DFT results

A Fe-on-Ga substitution in wurtzite GaN (charge -1, spin 2, about Cs symmetry, nucleus: Ga with 4 N at 1.90 to 1.97 Å, 3.18 Å from the atom with the most spin) was studied in DFT-HSE06, where its quadrupole coupling eQVzz/h of ⁶⁹Ga equals -12.8 MHz, its field-gradient asymmetry η equals 0.25, its net spin on the atom (in its Voronoi cell) equals 0.006 electrons, its net s spin on the atom (in its PAW sphere) equals 0.002 electrons, its net p spin on the atom (in its PAW sphere) equals 0.003 electrons and its net d spin on the atom (in its PAW sphere) equals 0.002 electrons.